Simulation summary

| compound | system | method | remark | order of magnitude (log10) of the per-second rate of the vacancy's lowest-barrier move at 100 °C, charge state +2 | order of magnitude (log10) of the per-second rate of the vacancy's lowest-barrier move at 250 °C, charge state +2 | order of magnitude (log10) of the per-second rate of the vacancy's lowest-barrier move at 400 °C, charge state +2 |
|---|---|---|---|---|---|---|
| an O vacancy in amorphous InGaZnO4 (cooled at 270 K/ps) | mean over sites | HSE06 + transition-state theory with r²SCAN prefactors | a learned potential made the glass; not checked against measurements | 3.3 | 6.0 | 7.5 |